DFT results

Ta4Co3 (P6/mmm) | EAM (force field) | volume 15 Å³ per atom
CSi3 (P3m1) | PBEsol | volume 15 Å³ per atom